First-principles data

A freestanding nanowire (growth direction [0001], diameter 0.82 nm) of Al3Ir (space group P6_3/mmc) (27 atoms per unit cell, composition Al20Ir7, T = 300 K, transport along the wire axis) was studied in RPBE on rescaled r²SCAN geometries (remark: not checked against measurements; partly reconstructed from the ideal cut), where its ballistic conductance (Fermi level shifted by -0.2 eV) equals 1.48 G₀, its ballistic conductance (Fermi level shifted by -0.1 eV) equals 2.51 G₀, its ballistic conductance (Fermi level shifted by +0.1 eV) equals 2.68 G₀ and its ballistic conductance (Fermi level shifted by +0.2 eV) equals 2.88 G₀.